Computed values

Ag2FS (space group Imma) by r²SCAN → reflectance (450 nm) 17 %, reflectance (550 nm) 33 %, reflectance (633 nm) 45 %, reflectance (650 nm) 49 %
Cu2PdZr2 (space group P4/mbm) by r²SCAN → reflectance (450 nm) 47 %, reflectance (550 nm) 41 %, reflectance (633 nm) 52 %, reflectance (650 nm) 53 %
palladium ditelluride (space group Pnnm) by r²SCAN+rVV10 → reflectance (450 nm) 42 %, reflectance (550 nm) 53 %, reflectance (633 nm) 59 %, reflectance (650 nm) 58 %
Cu3Au2Ga (space group Cmmm) by r²SCAN → reflectance (450 nm) 54 %, reflectance (550 nm) 62 %, reflectance (633 nm) 80 %, reflectance (650 nm) 81 %
CuLa2P4Rh3 (space group P-4m2) by r²SCAN → reflectance (450 nm) 38 %, reflectance (550 nm) 36 %, reflectance (633 nm) 43 %, reflectance (650 nm) 45 %
NSc2Si2Y2 (space group I4/mmm) by r²SCAN → reflectance (450 nm) 37 %, reflectance (550 nm) 47 %, reflectance (633 nm) 48 %, reflectance (650 nm) 48 %
Ta2Tc (space group I4/mmm) by r²SCAN → reflectance (450 nm) 58 %, reflectance (550 nm) 56 %, reflectance (633 nm) 56 %, reflectance (650 nm) 56 %
Ir6Nb7 (space group R-3m) by r²SCAN → reflectance (450 nm) 58 %, reflectance (550 nm) 59 %, reflectance (633 nm) 63 %, reflectance (650 nm) 62 %
CrMnNbV (space group F-43m) by r²SCAN → reflectance (450 nm) 57 %, reflectance (550 nm) 56 %, reflectance (633 nm) 57 %, reflectance (650 nm) 57 %
GeRh2Ta (space group I4/mmm) by r²SCAN → reflectance (450 nm) 51 %, reflectance (550 nm) 53 %, reflectance (633 nm) 51 %, reflectance (650 nm) 51 %
MgNiZn3 (space group P1) by r²SCAN → reflectance (450 nm) 64 %, reflectance (550 nm) 60 %, reflectance (633 nm) 61 %, reflectance (650 nm) 61 %
Sr2MgZn3 (space group Imm2) by r²SCAN → reflectance (450 nm) 62 %, reflectance (550 nm) 69 %, reflectance (633 nm) 72 %, reflectance (650 nm) 72 %